Calculated properties

| formula | space group | case | method | remark | result |
|---|---|---|---|---|---|
| wurtzite AlN co-doped with Zn (16.7% of cation sites) and Zr (16.7% of cation sites) | - | biaxially strained (+3%) (0001) film, single Al32Zn8Zr8N48 SQS, coherent polarization reversal through the layered hexagonal phase | r²SCAN+rVV10 | not checked against measurements | transition-state energy for polarization switching, relative to the initial polar state 150.8 meV per formula unit; ΔE between final and initial polarization states, E_final − E_initial, with dopants kept on their original sites -6.8 meV per formula unit; ½ΔP on switching, c-axis component 101.6 μC/cm2 |
| Ga3AlP4 | P-43m | Co on Ga's site, an ordered alloy | DFT-HSE06 | less sure for a partly filled d or f shell; this method missed its lab check | acceptor ionization energy (0/-) 0.27 eV; (0/-) charge transition level below the CBM 2.02 eV |
| In-terminated InP(001) capped with Al2O3 | - | O atom (bonded to 2 Al at 1.80 to 1.81 Å and 1 In at 2.25 Å; 2.3 Å from the defect's centre; 1.1 Å into the amorphous Al2O3 from the interface) at an In dangling bond (backed by two P and one O) (charge +1; 0.6 Å into the InP from the interface) in a stack | PBEsol ΔSCF on HSE06 geometries | atoms' shifts narrowly missed their lab check; one small model of the interface; the defect has rebonded away from its first site | O 1s CLS vs. the same atom with the defect absent 0.54 eV; initial-state contribution to the O 1s core-level shift relative to the same atom without the defect 0.65 eV; final-state contribution to the O 1s core-level shift relative to the same atom without the defect -0.11 eV |
| upward diffusion of subsurface nitrogen at the Co/Si-terminated (100) facet of CoSi | - | 1.3 N atoms/nm², from the lowest-energy site at a depth of 2.15–4.3 Å to the lowest-energy site within 2.15 Å below the surface | r²SCAN+rVV10 on rescaled rev-vdW-DF2 geometries | not checked against measurements; the slab may have a lower magnetic state; a lower route may have been missed | effective barrier for the overall process, ZPE not included 1.13 eV |
| β-Si3N4 | - | Cd at the Si position (Cd(Si)), charge 0, spin 1, about Cs symmetry, nucleus: Si with 4 N at 1.71 to 1.73 Å, 1.73 Å from the atom with the most spin, mean of 3 alike | DFT-HSE06 | the isotropic part lacks core polarization | ²⁹Si principal hyperfine coupling constant (smallest in magnitude) 13.4 MHz; ²⁹Si A-tensor principal component of second-largest magnitude 13.6 MHz; ²⁹Si principal hyperfine coupling constant of largest magnitude 14.0 MHz |
| CdTe (F-43m) with P replacing 6.25% of the Te atoms (9.0×10²⁰ cm⁻³) | - | regular array of uncharged dopant atoms, r2SCAN+rVV10-optimized cell of the undoped host, spin-orbit effects omitted | LAK on r²SCAN geometries | the same calculation in HSE06 missed its lab check | calculated E_g(charged) − E_g(neutral) for the undoped host with as many holes in jellium 0.014 eV; absorption-edge blueshift for the pristine host with as many holes and a uniform compensating background 0.385 eV; optical effective mass of the undoped host with the same number of holes in a jellium background 0.649 mₑ; unscreened plasma energy of the pristine host with as many holes and a uniform compensating background charge 1.39 eV |
| shorted metal-ferroelectric-metal structure of Pca2_1 Hf0.5Zr0.5O2(001) with Mo(110) as top and bottom electrodes | - | 8 cation planes thick, ordered alloy, bcc Mo strained to fit the film, abrupt single-domain model, polarization counted from cubic fluorite, polarized from bottom to top, with one added H atom in the bottom electrode, one per 79 Å², neutral cell | RPBE on r²SCAN+rVV10 geometries | not checked against measurements | uncorrected formation energy of the extra H referenced to H2 at 0 K 0.32 eV |
| interstitial O near the interface of Hf0.5Zr0.5O2/SiO2 on Si(001) | - | upper (001) Si/SiO2 face, interface 1, 0.6 Å into Si, bonded to 2 Si (charge 0) or 2 Si (charge -2) | DFT-HSE06 | one site in one model; a metastable level; its rebonding leaves an atom further out short of a bond; not converged with the cell's size; its depth differs with its charge; this method missed its lab check | 1D configuration coordinate offset ΔQ, charge states -1/-2 2.6 amu^½ Å |